Simulation summary

Calculations on the (11-20) surface of InAl3P2As2 (space group R3m) (4.0 Å film) with HSE12+SOC yield an E_vac − E_CBM of 3.38 eV.

With hybrid DFT (HSE06), we obtain for a (0 1 0) slab of Sr2AuCu (space group #11) (8.9 Å slab) (remark: doubtful: it includes the strain energy of another functional's geometry) a surface energy γ of 0.56 J/m^2.

Calculations on Zr3Pd3GeSi2 (space group Imm2) with optPBE-vdW yield a direction-averaged hole mass mh (harmonic mean) of 0.567 m_e and a median ħω of optical transitions of 2.842 eV.

With PET-OMat-S (machine-learned potential), we obtain for NaTl2BiI6 (space group #146) an E_f of -0.82 eV atom⁻¹.

Calculations on a (11-20) slab of V2AlN (space group #166) (5.7 Å slab) with DFT (r2SCAN) yield a density of states N(E) averaged over approximately EF ± 0.2 eV of 0.770 states/eV per atom.

With DFT (r2SCAN), we obtain for a neutral Te vacancy (site 3 of 3) in Ba2CdTe3 (space group Pnma) (48-atom cell, from the pure elements) an E_form of 2.50 eV.

Calculations on CoPt2Cu2 (space group #166) with DFT (PBEsol) yield a unit-cell parameter a of 2.670 Å, a lattice parameter c of 31.43 Å, a D_calc of 14.79 g/cc, a mean NN distance of 2.557 Å and a minimum atomic pair distance r_min of 2.484 Å.

With DFT (r2SCAN), we obtain for C substituting for P in V5P3 (space group P63/mcm) (1 in 12) a substitution energy E_sub of 2.05 eV.

With PET-OMat-S (machine-learned potential), we obtain for Ag2CuZn3 (space group #65) (remark: without LO-TO splitting) a maximum zone-center phonon frequency (no LO-TO splitting) of 188 cm^-1.

With hybrid DFT (HSE06), we obtain for Pb4CdTeS4 (space group Immm) an average distance d_avg from S to the 6 nearest atoms of 2.973 Å.

With WC, we obtain for NbTa5W3 (space group #44) a density of states N(E) averaged over approximately EF ± 0.4 eV of 0.952 states/eV per atom.

With DFT (PBEsol), we obtain for a (1 1 0) slab of Co2CuAl2 (space group #139) (6.0 Å slab) a mean NN distance of 2.402 Å, an extent of the slab's atomic coordinates along the surface normal of 4.274 Å and a minimum atomic pair distance r_min of 2.308 Å.

With hybrid DFT (HSE06), we obtain for a neutral niobium-on-molybdenum antisite defect (site 1 of 3) in NbMo7 (space group #166) (32-atom cell, Nb-rich growth conditions) (remark: doubtful: it includes the strain energy of another functional's geometry) an E_form of -0.44 eV.

Calculations on tungsten incorporated on the iron sublattice (site 1 of 2) in orthorhombic FeSi2 (12.5% W substitution) with DFT (PBEsol) (remark: doubtful) yield a calculated widest DOS gap near the Fermi level EF of 0.280 eV. In experiments on undoped FeSi2 (β, Cmce), the band gap is 0.87 eV (pseudo-direct, approximate).

With DFT-LDA, we obtain for a neutral missing platinum atom (site 2 of 4) in Pt4S2Se3Te3 (space group #6) (24-site supercell) a density of states N(E) averaged over approximately EF ± 0.4 eV of 0.359 states/eV per atom.

Calculations on CsKNiCl5 (space group #44) with r2SCAN+rVV10 yield an E_f of -1.60 eV atom⁻¹.

With hybrid DFT (HSE06), we obtain for a (1 0 0) slab of MoSn5 (space group #140) (7.1 Å slab) (remark: doubtful) a density of states N(E) averaged over approximately EF ± 0.2 eV of 0.384 states/eV per atom.

With DFT (r2SCAN), we obtain for a (1 0 1) slab of Cu2PSe4 (space group #121) (14.5 Å slab) a mean NN distance of 2.263 Å, an extent of the slab's atomic coordinates along the surface normal of 13.48 Å and a minimum atomic pair distance r_min of 2.177 Å.

Calculations on cadmium incorporated on the gold sublattice (8-fold site) in Zr4NbAu3 (space group #123) (1 of 12 replaced) with DFT (PBEsol) yield a density of states N(E) averaged over approximately EF ± 0.4 eV of 1.092 states/eV per atom.

With DD-RSH-CAM+SOC, we obtain for a neutral O interstitial in Mg4SnSiO8 (space group C2/m) (28-atom cell) a calculated widest DOS gap near the Fermi level EF of 6.327 eV and a calculated HOMO-LUMO gap of 6.327 eV.

With hybrid DFT (HSE06), we obtain for CsBr (space group #194) a unit-cell parameter a of 5.059 Å, a lattice parameter c of 8.891 Å, a D_calc of 3.586 g/cc, a mean NN distance of 3.671 Å and a minimum atomic pair distance r_min of 3.671 Å. Measurements on CsBr (CsCl structure, Pm-3m) find a density of 4.456 g/cm³.

Calculations on Ra2TeH2 (space group I4/mmm) with PET-MAD-S 1.6 (machine-learned potential) yield a Voigt–Reuss–Hill shear modulus of 11.64 GPa, a Young's modulus E in the Hill approximation of 30.85 GPa, a C11 of 54.62 GPa, a C12 of 12.41 GPa, a C13 of 20.57 GPa and a C33 of 48.98 GPa.

Calculations on ruthenium incorporated on the iridium sublattice in Ti4MnIr (space group #123) (1 of 4 replaced) with DFT (PBEsol) yield a substitution energy E_sub of 0.48 eV.

With DFT-LDA, we obtain for the (001) surface of La2YNi (space group Pnma) (9.4 Å film) an electron work function of 3.20 eV.